Simulation summary

| Compound | Case | Theory | Remark | Result |
|---|---|---|---|---|
| atomic Cl adsorbed on Al/Ni-terminated NiAl(110) precovered with 7.5 CH3 per nm² | 0.94 nm² cell | rev-vdW-DF2 | the layer has a lower arrangement that the search missed | q_ads (Bader) -0.79 e; adsorption-induced work function change 0.41 eV; harmonic ν_max of the adsorbate 239 1/cm |
| N₂H₄ on the dmpd-covered Ru(101̄5) surface (1.2 dmpd nm⁻²) | 1.69 nm² cell, dmpd: 2,4-dimethylpentadienyl | rev-vdW-DF2 | - | q_ads (Bader) 0.15 e; adsorption-induced work function change -0.47 eV; harmonic ν_max of the adsorbate 3409 1/cm |
| NH₂ adsorbed on the Ir(100) surface | - | rev-vdW-DF2 | - | q_ads (Bader) -0.20 e; ΔΦ_ads at an area of 1.19 nm² per adsorbate -0.47 eV; harmonic ν_max of the adsorbate 3452 1/cm |